r²SCAN+rVV10 shifted to the HSE06 gap gives KAlPo2 (space group I4/mcm) a refractive index at 589 nm (across c) of 2.93 and a refractive index at 589 nm (along c) of 3.29.

r²SCAN shifted to the HSE06 gap predicts that Na8SnSi6O18 (space group R-3m) has a refractive index at 589 nm (across c) of 1.58 and a refractive index at 589 nm (along c) of 1.59.

r²SCAN shifted to the HSE06 gap predicts that FrY(BH4)4 (space group I41/a) has a refractive index at 589 nm (across c) of 1.59 and a refractive index at 589 nm (along c) of 1.58.

r²SCAN shifted to the HSE06 gap predicts that CaF2 (space group P42/mnm) has a refractive index at 589 nm (across c) of 1.41 and a refractive index at 589 nm (along c) of 1.43. When CaF2 (Fm-3m) is measured, the refractive index is 1.43 (mean index). When CaF2 (fluorspar, Fm-3m) is measured, the refractive index is 1.434 (at 589 nm).

r²SCAN+rVV10 shifted to the HSE06 gap gives RhIrBr6 (space group C2) a refractive index at 589 nm (nearly perpendicular to the ab plane) of 2.53, a refractive index at 589 nm (along b) of 2.79 and a refractive index at 589 nm (at 3° from a) of 2.80.

r²SCAN shifted to the HSE06 gap predicts that SrCaCdF6 (space group P-31c) has a refractive index at 589 nm (across c) of 1.46 and a refractive index at 589 nm (along c) of 1.43.

r²SCAN shifted to the HSE06 gap predicts that Na3Ca2TaS6 (space group C2/m) has a refractive index at 589 nm (nearly perpendicular to the ab plane) of 2.56, a refractive index at 589 nm (along b) of 2.67 and a refractive index at 589 nm (at 8° from a) of 2.69.

r²SCAN+rVV10 shifted to the HSE06 gap gives K2NaScAs2 (space group Ibam) a refractive index at 589 nm (along a) of 2.63, a refractive index at 589 nm (along b) of 2.64 and a refractive index at 589 nm (along c) of 3.04.